Computed values

With DFT-PBEsol, we obtain for LaZn in R-3m, No. 166 a transverse speed of sound in a polycrystal of 2.050 km/s and an elastic Debye temperature of 232.1 K.
Calculations on NaFeSe2 in I-4m2 with DFT (LDA) (remark: not the ground state) yield a net moment of 0.00 μB/atom.
With vdW-DF3-opt2, we obtain for TlHF2 in R-3m a hole mass (harmonic mean over directions) of 3.201 m_e, an elastic constant C11 of 27.67 GPa, an elastic constant C12 of 20.98 GPa, an elastic constant C13 of 22.54 GPa and an elastic constant C33 of 34.21 GPa.
Calculations on rock salt TaC (+1.5% strain applied along the [111] axis) with PET-MAD-S 1.6 (machine-learned potential) yield an energy relative to the unstrained cell of 1.742 meV/atom and a uniaxial stress, positive in tension of 3.520 GPa.
Calculations on Hf2SnS2Se4 in P3m1 (+3% biaxial strain in the (0001) plane, other dimensions held) with HSE06+D3(BJ) yield a calculated smallest direct gap of 2.161 eV, an energy relative to the unstrained cell of 20.45 meV/atom and a mean in-plane stress, positive in tension of 4.512 GPa.
Calculations on K2TiTeO6 in Fm-3m, No. 225 with hybrid DFT (HSE06) yield a calculated band gap of 3.07 eV.
Calculations on CuPt-ordered GaAlAs2 in R3m, No. 160 (at 1 GPa) with DFT-PBEsol yield a lowest optical phonon at the zone centre (negative if imaginary) of 61.48 cm⁻¹, a mean lattice thermal conductivity at 300 K of 35.80 W/(m K), a lattice thermal conductivity across the c axis at 300 K of 37.11 W/(m K), a lattice thermal conductivity along the c axis at 300 K of 33.16 W/(m K) and a mean lattice thermal conductivity at 300 K with a single isotope of each element of 36.24 W/(m K). As measured, Al0.5Ga0.5As (alloy, F-43m) at ambient pressure has a thermal conductivity of 11 W/(m K) (alloy).
With HSE03+SOC, we obtain for Nb4C3N in Cmmm, No. 65 a density of states within about 0.2 eV of the Fermi level of 0.252 states/eV per atom.
With PET-OMat-S (machine-learned potential), we obtain for CaMgAgY in F-43m a volume of 26.4 Å³/atom.
Calculations on Fe2Pt3 in I4/mmm, No. 139 with BLYP yield a density of states within about 0.2 eV of the Fermi level of 0.686 states/eV per atom, a spin polarisation near the Fermi level of -41.23 % and a largest spin moment on one atom of 3.008 μB.
Calculations on SnSbAsO6 in P312, No. 149 with hybrid DFT (HSE06) yield a calculated smallest direct gap of 3.040 eV, a hole mass (harmonic mean over directions) of 0.556 m_e, a shear modulus (Hill average) of 49.29 GPa, a Young's modulus (Hill average) of 129.6 GPa, an elastic constant C11 of 262.3 GPa and an elastic constant C12 of 127.5 GPa.
Calculations on BaPtTeO6 in P312, No. 149 with WC yield a calculated band gap of 2.07 eV.